First-principles data

Within DFT (r2SCAN), FrP3O8 (#147) is found to have an average electron effective mass of 0.49 m_0.
Within DFT (r2SCAN), Mg2Ge2As3P (#5) is found to have an average electron effective mass of 0.22 m_0.